Simulation summary

We ran r2SCAN+SOC on HfB (P21/m) and found that its D(E) averaged from about 0.4 eV below to about 0.4 eV above E_F is 0.466 states/eV per atom.
When Mg₂Y₆Ga₃Si (I4mm) is calculated with HISS, the D(E) averaged from about 0.4 eV below to about 0.4 eV above E_F is 0.469 states/eV per atom.
When NbGeSe (P4/nmm) is calculated with optPBE-vdW (remark: doubtful: the cells may differ in a second way, such as a distortion that only some of them made, so their differences needn't come from the stated change), the D(E) averaged from about 0.4 eV below to about 0.4 eV above E_F is 0.536 states/eV per atom.
When Sc8Zr2ZnHg (I4/mmm) (+2% uniaxial strain along [110]) is calculated with HSE12s, the D(E) averaged from about 0.4 eV below to about 0.4 eV above E_F is 1.024 states/eV per atom, the total energy per atom referenced to zero strain is 2.417 meV per atom and the σ (uniaxial, tension positive) is 1.657 GPa.
We ran r²SCAN on Ag₂In₃Sn (Fmm2) and found that its D(E) averaged from about 0.4 eV below to about 0.4 eV above E_F is 0.340 states/eV per atom.
When K₂AuCl₄ (P4/mmm) is calculated with r²SCAN (remark: doubtful: a missing or small moment may come from starting with too little spin, or none), the D(E) averaged from about 0.4 eV below to about 0.4 eV above E_F is 0.337 states/eV per atom.
When Ta6As5P (P-62m) is calculated with GGA-PBEsol, the D(E) averaged from about 0.4 eV below to about 0.4 eV above E_F is 0.179 states/eV per atom.
We ran GGA-PBEsol on TaHf2AlB8 (P6/mmm) (on the lattice of TaNb2AlB8) and found that its D(E) averaged from about 0.4 eV below to about 0.4 eV above E_F is 0.167 states/eV per atom.
When LaAgPt₂Al₂ (Cccm) is calculated with r²SCAN (remark: doubtful), the D(E) averaged from about 0.4 eV below to about 0.4 eV above E_F is 0.507 states/eV per atom.
We ran LDA on ordered Ta₀.₇₅Nb₀.₂₅AsS (Pm) and found that its D(E) averaged from about 0.4 eV below to about 0.4 eV above E_F is 0.625 states/eV per atom.
We ran r²SCAN on KAg₄NBr₂ (R3̄m) and found that its D(E) averaged from about 0.4 eV below to about 0.4 eV above E_F is 0.147 states/eV per atom.
We ran LDA on HfZrSnSe₅Te (Cm) and found that its D(E) averaged from about 0.4 eV below to about 0.4 eV above E_F is 0.234 states/eV per atom.
We ran LDA on PbSi7C2Ge6 (Imm2) (-0.8% uniaxial strain along [001]) and found that its D(E) averaged from about 0.4 eV below to about 0.4 eV above E_F is 0.215 states/eV per atom.
When BaInGe (Pnma) is calculated with GAM, the D(E) averaged from about 0.4 eV below to about 0.4 eV above E_F is 0.429 states/eV per atom.
We ran WC on TiPtNiZn (F222) (remark: doubtful: the average over energy may be far from the value at the Fermi level itself, and can even change the other way) and found that its D(E) averaged from about 0.4 eV below to about 0.4 eV above E_F is 0.687 states/eV per atom.
When Ti₃Co₂IrAl₆ (Cmmm) is calculated with HSE, the D(E) averaged from about 0.4 eV below to about 0.4 eV above E_F is 0.426 states/eV per atom, the G_H is 100.9 GPa, the modulus of elasticity (Hill average) is 248.3 GPa, the highest zone-center phonon frequency of the computed cell is 388.9 cm⁻¹, the alloy formation enthalpy from the P4/mmm parent compounds TiCoAl₂ and TiIrAl₂ is -2.890 meV per atom and the VRH Poisson's ratio is 0.230.